Calculated properties

1. Sn2Pt2VY (Pmn2_1, #31): DFT-r2SCAN mean Bader basin volume (Y) 15.2 Å³, mean Bader basin volume (V) 11.9 Å³, mean Bader basin volume (Pt) 27.0 Å³, mean Bader basin volume (Sn) 23.3 Å³
2. IrNiSe4 (P2/m, #10): r2SCAN+rVV10 mean Bader basin volume (Ni) 10.9 Å³, mean Bader basin volume (Ir) 17.0 Å³, mean Bader basin volume (Se) 21.5 Å³
3. Sc4AsTeSe2 (P2/m, #10): DFT-r2SCAN mean Bader basin volume (Sc) 11.7 Å³, mean Bader basin volume (As) 30.8 Å³, mean Bader basin volume (Te) 35.5 Å³, mean Bader basin volume (Se) 30.3 Å³
4. type III GdKP4O12: DFT-r2SCAN mean Bader basin volume (K) 19.9 Å³, mean Bader basin volume (Gd) 14.1 Å³, mean Bader basin volume (P) 2.9 Å³, mean Bader basin volume (O) 16.2 Å³
5. Sc7Sb2Te2 (Imm2, #44): DFT-r2SCAN mean Bader basin volume (Sc) 15.1 Å³, mean Bader basin volume (Sb) 39.8 Å³, mean Bader basin volume (Te) 38.6 Å³
6. SiO2 (Imma, #74): DFT-r2SCAN mean Bader basin volume (Si) 2.7 Å³, mean Bader basin volume (O) 18.5 Å³
7. PbZn5Pr2 (Cmcm, #63): DFT-r2SCAN mean Bader basin volume (Pr) 22.2 Å³, mean Bader basin volume (Zn) 18.4 Å³, mean Bader basin volume (Pb) 33.6 Å³
8. Cr3Tl2Te6 (C2/m, #12): r2SCAN+rVV10 mean Bader basin volume (Tl) 30.8 Å³, mean Bader basin volume (Cr) 12.3 Å³, mean Bader basin volume (Te) 36.8 Å³
9. SnZn2Rh5La2 (P4/mbm, #127): DFT-r2SCAN mean Bader basin volume (La) 19.4 Å³, mean Bader basin volume (Rh) 19.3 Å³, mean Bader basin volume (Zn) 11.7 Å³, mean Bader basin volume (Sn) 19.0 Å³
10. 4H-RhBaO3 (P6_3/mmc, #194): DFT-r2SCAN mean Bader basin volume (Ba) 22.2 Å³, mean Bader basin volume (Rh) 10.5 Å³, mean Bader basin volume (O) 12.1 Å³
11. CuRhS2O8 (C2/m, #12): DFT-r2SCAN mean Bader basin volume (Cu) 10.9 Å³, mean Bader basin volume (Rh) 12.5 Å³, mean Bader basin volume (S) 3.7 Å³, mean Bader basin volume (O) 13.4 Å³
12. In9Pd4Sc11 (Cmmm, #65): DFT-r2SCAN mean Bader basin volume (Sc) 12.5 Å³, mean Bader basin volume (Pd) 24.9 Å³, mean Bader basin volume (In) 29.4 Å³
13. AuNa2Sb (Cmcm, #63): r2SCAN+rVV10 mean Bader basin volume (Na) 10.4 Å³, mean Bader basin volume (Au) 33.7 Å³, mean Bader basin volume (Sb) 45.9 Å³
14. PtRu2 (P-3m1, #164): DFT-r2SCAN mean Bader basin volume (Ru) 13.4 Å³, mean Bader basin volume (Pt) 15.7 Å³
15. PbXe3F18As2 (C2/m, #12): r2SCAN+rVV10 mean Bader basin volume (Pb) 18.7 Å³, mean Bader basin volume (As) 5.0 Å³, mean Bader basin volume (Xe) 32.0 Å³, mean Bader basin volume (F) 14.6 Å³
16. Sc4SbS3 (P6_3/mmc, #194): DFT-r2SCAN mean Bader basin volume (Sc) 11.1 Å³, mean Bader basin volume (Sb) 34.1 Å³, mean Bader basin volume (S) 25.4 Å³
17. ScCu (Pnma): DFT-r2SCAN mean Bader basin volume (Sc) 12.2 Å³, mean Bader basin volume (Cu) 23.1 Å³
18. Mg5Te4S (I-4m2): r2SCAN+rVV10 mean Bader basin volume (Mg) 7.3 Å³, mean Bader basin volume (Te) 57.6 Å³, mean Bader basin volume (S) 41.6 Å³
19. Ni4Zr2HfGe4 (Immm, #71): DFT-r2SCAN mean Bader basin volume (Hf) 14.5 Å³, mean Bader basin volume (Zr) 13.5 Å³, mean Bader basin volume (Ni) 12.9 Å³, mean Bader basin volume (Ge) 17.6 Å³
20. Eu2H3Br (P-3m1): DFT-r2SCAN mean Bader basin volume (Eu) 19.6 Å³, mean Bader basin volume (H) 9.5 Å³, mean Bader basin volume (Br) 33.3 Å³
21. Tl3Tb5 (I4/mcm, #140): DFT-r2SCAN mean Bader basin volume (Tb) 22.0 Å³, mean Bader basin volume (Tl) 39.5 Å³
22. Ti5Co4Au (P4/mmm): DFT-r2SCAN mean Bader basin volume (Ti) 10.2 Å³, mean Bader basin volume (Co) 16.8 Å³, mean Bader basin volume (Au) 22.6 Å³
23. NdCeGeCl2 (P3m1, #156): r2SCAN+rVV10 mean Bader basin volume (Ce) 22.3 Å³, mean Bader basin volume (Nd) 21.2 Å³, mean Bader basin volume (Ge) 35.0 Å³, mean Bader basin volume (Cl) 31.6 Å³
24. ZnNa2K2As2 (R-3m, #166): r2SCAN+rVV10 mean Bader basin volume (K) 24.4 Å³, mean Bader basin volume (Na) 12.8 Å³, mean Bader basin volume (Zn) 33.8 Å³, mean Bader basin volume (As) 54.3 Å³